DFT results

| Crystal | Symmetry | System | Functional | Remark | Result |
|---|---|---|---|---|---|
| Ba2Y2O5 | C2/m | interstitial Cl | r2SCAN | - | binding energy of one added Cl atom -1.13 eV; volume that one added Cl atom takes up 15.7 Å³; change of the cell's net moment with one Cl atom added 1 μB |
| α-Ta5Si3 | I4/mcm | interstitial Cl | r2SCAN | - | binding energy of one added Cl atom -4.51 eV; volume that one added Cl atom takes up 19.9 Å³; change of the cell's net moment with one Cl atom added 0.00 μB |
| NiZr₃As₂ | Pnma | Cl interstitial defect | r2SCAN | - | binding energy of one added Cl atom 0.20 eV; volume that one added Cl atom takes up 20.7 Å³; change of the cell's net moment with one Cl atom added 0.00 μB |
| Ge3Si13 | P1 | interstitial Cl | r2SCAN | may include the filling of a band, with the framework broken | binding energy of one added Cl atom -2.08 eV |
| Hf₅ScN₆ | C2/m | Cl interstitial defect | r2SCAN | with one N atom pushed out of its site, with the framework broken | binding energy of one added Cl atom -6.75 eV |
| Hf₃C₂O | C2/m | Cl interstitial defect | r2SCAN | with one O atom pushed out of its site, with the framework broken | binding energy of one added Cl atom -1.63 eV |
| NbHf₂C₂ | C2/c | Cl interstitial defect | r2SCAN | - | binding energy of one added Cl atom 0.70 eV; volume that one added Cl atom takes up 11.0 Å³; change of the cell's net moment with one Cl atom added 0.00 μB |
| Nb2Be3Si | Fmmm | interstitial Cl | r2SCAN | - | binding energy of one added Cl atom -3.59 eV; volume that one added Cl atom takes up 18.3 Å³; change of the cell's net moment with one Cl atom added 0.00 μB |
| NiCoSi₄ | P4/mmm | Cl interstitial defect | r2SCAN | with the framework broken | binding energy of one added Cl atom -5.28 eV |
| Mn2Fe(CN)6 | P-31m | interstitial Cl | r2SCAN | - | binding energy of one added Cl atom -1.78 eV; volume that one added Cl atom takes up 28.1 Å³; change of the cell's net moment with one Cl atom added 1 μB |
| CdZnTe2 | P-4m2 | interstitial Cl | r2SCAN+rVV10 | with the framework broken | binding energy of one added Cl atom -0.29 eV |
| IrB | P-6m2 | Cl interstitial defect | r2SCAN | with the framework broken | binding energy of one added Cl atom -4.25 eV |